First-principles data

Calculations on Ir-193 Moessbauer spectrometry of orthorhombic La7Ir2Te2 (Imm2, #44) with DFT (r2SCAN) yield an isomer shift against Ir metal (Ir) of 2.74 mm/s.
Calculations on Ir-193 Moessbauer spectrometry of tetragonal ScNiIr2 (P4/mmm, #123) with DFT (r2SCAN) yield an isomer shift against Ir metal (Ir) of 0.99 mm/s.
Calculations on Ir-193 Moessbauer spectrometry of orthorhombic Fe6Co5Ir (Immm, #71) with DFT (r2SCAN) yield an isomer shift against Ir metal (Ir) of 0.91 mm/s.
With DFT (r2SCAN), we obtain for Ir-193 Moessbauer spectrometry of tetragonal CaNi4Ir2 (I4/mmm, #139) an isomer shift against Ir metal (Ir) of 1.33 mm/s.
With DFT (r2SCAN), we obtain for Ir-193 Moessbauer spectrometry of monoclinic CsAgIrF6 (C2, #5) an isomer shift against Ir metal (Ir) of -1.71 mm/s.
Calculations on the 193Ir Mössbauer spectrum of TiTaVIr (F-43m) with DFT (r2SCAN) yield an isomer shift against Ir metal (Ir) of 1.79 mm/s and a quadrupole splitting (Ir) of 0.00 mm/s.
With DFT (r2SCAN), we obtain for the 193Ir Mössbauer spectrum of Hf2IrN2 (I4/mmm) an isomer shift against Ir metal (Ir) of -0.32 mm/s.
Calculations on Ir-193 Moessbauer spectrometry of monoclinic SrGeIrO5 (C2/c, #15) with DFT (r2SCAN) yield an isomer shift against Ir metal (Ir) of -1.38 mm/s.
With DFT (r2SCAN), we obtain for Ir-193 Moessbauer spectrometry of monoclinic Ti4Ir2Pt3 (C2/m, #12) an isomer shift against Ir metal (Ir) of 1.02 mm/s.
Calculations on Ir-193 Moessbauer spectrometry of cubic CaCu3Ir4O12 (Im-3, #204) with DFT (r2SCAN) yield an isomer shift against Ir metal (Ir) of -1.27 mm/s.
Calculations on the 193Ir Mössbauer spectrum of BaIr2In2 (I4/mmm) with DFT (r2SCAN) yield an isomer shift against Ir metal (Ir) of 1.21 mm/s.
Calculations on Ir-193 Moessbauer spectrometry of tetragonal SrMg4Ir2 (P42/mnm, #136) with DFT (r2SCAN) yield an isomer shift against Ir metal (Ir) of 1.30 mm/s.
Calculations on Ir-193 Moessbauer spectrometry of orthorhombic LaYIrGa (Amm2, #38) with DFT (r2SCAN) yield an isomer shift against Ir metal (Ir) of 1.56 mm/s.
Calculations on Ir-193 Moessbauer spectrometry of cubic FeRuIrGa (F-43m, #216) with DFT (r2SCAN) yield an isomer shift against Ir metal (Ir) of -0.49 mm/s and a quadrupole splitting (Ir) of 0.00 mm/s.
Calculations on Ir-193 Moessbauer spectrometry of orthorhombic Sr3Ir2In3 (Cmcm, #63) with DFT (r2SCAN) yield an isomer shift against Ir metal (Ir) of 0.59 mm/s.
With DFT (r2SCAN), we obtain for Ir-193 Moessbauer spectrometry of rhombohedral K2Sm2IrO7 (R-3c, #167) an isomer shift against Ir metal (Ir) of 1.08 mm/s.
With DFT (r2SCAN), we obtain for Ir-193 Moessbauer spectrometry of orthorhombic Ti2IrAu2 (Cmmm, #65) an isomer shift against Ir metal (Ir) of 1.37 mm/s.
Calculations on Ir-193 Moessbauer spectrometry of tetragonal Rh3Ir2Pt (P4/mmm, #123) with DFT (r2SCAN) yield an isomer shift against Ir metal (Ir) of 0.52 mm/s.
With DFT (r2SCAN), we obtain for Ir-193 Moessbauer spectrometry of rhombohedral Ba3Ru2IrO9 (R-3m, #166) an isomer shift against Ir metal (Ir) of -0.92 mm/s.
With DFT (r2SCAN), we obtain for Ir-193 Moessbauer spectrometry of cubic RhIrGaAl (F-43m, #216) an isomer shift against Ir metal (Ir) of -0.73 mm/s and a quadrupole splitting (Ir) of 0.00 mm/s.
Calculations on the 193Ir Mössbauer spectrum of Hf2Ir2Au (P4/mbm) with DFT (r2SCAN) yield an isomer shift against Ir metal (Ir) of 1.46 mm/s.
Calculations on Ir-193 Moessbauer spectrometry of tetragonal MgMnIr2 (P4/mmm, #123) with DFT (r2SCAN) yield an isomer shift against Ir metal (Ir) of 0.07 mm/s.
Calculations on Ir-193 Moessbauer spectrometry of trigonal FeScIrO6 (P-31c, #163) with DFT (r2SCAN) yield an isomer shift against Ir metal (Ir) of 0.70 mm/s.
Calculations on Ir-193 Moessbauer spectrometry of monoclinic Ta2IrSe6 (C2/m, #12) with r²SCAN+rVV10 yield an isomer shift against Ir metal (Ir) of -1.14 mm/s.